Calculated properties

Crystal & Case & Method & Remark & Result \\
\hline
dissociation of adsorbed CH2C(N)CH2O into adsorbed CH2C(N)CHO and H on Cu(111) & - & r2SCAN+rVV10//rev-vdW-DF2 & not checked against measurements & ΔEr (each adsorbed species calculated separately) 0.16 eV \\
the reaction Al(CH3)3F* + MoOF3* → Al(CH3)2F* + MoO(CH3)F3* on Mo(110) & - & r2SCAN+rVV10//rev-vdW-DF2 & this method puts whole depositions too far uphill; a pose with a barely broken bond is lower & ΔEr (each adsorbed species calculated separately) -0.44 eV \\
dissociation of adsorbed CHC(CH)O into adsorbed CHC(C)O and H on Ru(10-15) & - & rev-vdW-DF2 & not checked against measurements & ΔEr (each adsorbed species calculated separately) -0.29 eV \\
dissociation of adsorbed CH2CH2CHC into adsorbed CHCH2CHC and H on Rh(211) & - & RPBE//rev-vdW-DF2 & not checked against measurements & ΔEr (each adsorbed species calculated separately) -0.09 eV \\
surface dissociation step HCHO* + * → HCO* + H* on Co/Si-terminated CoSi2(110) & - & RPBE//rev-vdW-DF2 & not checked against measurements & ΔEr (each adsorbed species calculated separately) 0.67 eV \\
amorphous SiO2 surface bearing 4.1 OH groups per nm² & reaction O-H* + SiMe2(tBu)(NMe2) → O-SiMe2(tBu)* + HNMe2 (SiMe2(tBu)(NMe2) = (tert-butyl)(dimethylamino)dimethylsilane), slab cell with a surface area of 1.45 nm² & rev-vdW-DF2//r2SCAN+rVV10 & not checked against measurements; one patch of a glass that a learned potential made; the slab has a lower form & ΔE_rxn (separated reactants → adsorbed products) -1.35 eV; ΔE, separated reactants → separated products -1.01 eV; desorption energy of the gaseous by-product 0.34 eV \\
elementary step CCN* → C2* + N* on the Si-terminated (011) surface of MnP-type RhSi (axes b < a < c) & - & r2SCAN+rVV10//rev-vdW-DF2 & not checked against measurements & ΔEr (each adsorbed species calculated separately) 1.24 eV \\
surface reaction NH3* + Br* → NH2* + HBr* on the Si-terminated (111) surface of C54 TiSi2 & - & RPBE//rev-vdW-DF2 & not checked against measurements & ΔEr (each adsorbed species calculated separately) 0.77 eV \\
reaction Ir(acac)* + O* → Ir(CH3C(O)CC(CH3)O)* + OH* on Ir(111) & acac: acetylacetonate & RPBE//rev-vdW-DF2 & this method puts whole depositions too far uphill & ΔEr (each adsorbed species calculated separately) 0.28 eV \\
otherwise H-covered Si(110) & reaction SbCl3(g) → SbCl2* + Cl* (dissociative adsorption) at two bonded surface atoms (bare Si and bare Si), 1.25 nm² cell & HSE06-D3(BJ)//r2SCAN+rVV10 with a ωB97M-V cluster correction & not checked against measurements & reaction energy from separated reactants to product -3.10 eV \\
bare W(110) & reaction SiMe3(NHSiMe3) → Si2C5H16N* + CH3* (SiMe3(NHSiMe3) = hexamethyldisilazane), 1.13 nm² cell & RPBE//r2SCAN+rVV10 & not checked against measurements & energy change from isolated reactants to adsorbed products, surface annealed 0.40 eV \\
MoO(NH)Cl2* decomposition to Mo(NH)Cl2* + O* over Mo/N-terminated β-Mo2N(001) & - & rev-vdW-DF2 & this method puts whole depositions too far uphill & ΔEr (each adsorbed species calculated separately) 0.97 eV \\